AlPSe3 [C2/m], neutral Se vacancy (next to 2 Al and 1 P), 30-atom cell by r²SCAN+D3(BJ) (remark: doubtful: the moment doesn't fit the electron count, so bands are partly filled on this k-mesh) => computed largest energy gap near the Fermi level 0.507 eV, computed HOMO-LUMO energy gap ΔE$_{HL}$ 0.000 eV
Co$_{3}$NiCu$_{2}$(11$\bar{2}$0) surface [P$\bar{6}$m2, #187], t$_{film}$ = 7.4 Å by HSE06 => computed bandgap 0.0 eV
Al$_{2}$B$_{3}$P$_{4}$As [R3m, #160], Sb at the P position (SbP) (next to 3 B), 1 in every 16 substituted by DD-RSH-CAM => computed largest energy gap near the Fermi level 1.235 eV, computed HOMO-LUMO energy gap ΔE$_{HL}$ 1.235 eV
Rb$_{2}$PdP$_{2}$ [Cmcm, #63], neutral P-on-Pd antisite (PPd), 30 atoms per supercell by HSE06 => computed largest energy gap near the Fermi level 0.722 eV, computed HOMO-LUMO energy gap ΔE$_{HL}$ 0.604 eV, net spin magnetic moment per cell 1 Bohr magnetons, largest on-site spin moment 0.222 Bohr magnetons
Ta$_{2}$MoVS$_{8}$ [Pmm2, #25], neutral S-site vacancy ($\mathrm{v_{S}}$) (next to 1 Mo and 2 Ta), 24-atom host supercell, chemical potentials taken from the elemental phases by HSE06+D3(BJ) (remark: doubtful: it includes the strain energy of another functional's geometry) => formation energy E$_{f}$ 3.7 eV
Cs2UI4Br2 [I4/mmm] by HSE06 => computed bandgap 2.7 eV
double perovskite LiLa$_{2}$NbO$_{6}$(010) surface, t$_{film}$ = 5.8 Å by HISS => computed lowest direct bandgap 5.341 eV
Y$_{3}$CoTe(110) surface [P2$_{1}$/m, #11], t$_{film}$ = 10.4 Å by r2SCAN => computed bandgap 0.0 eV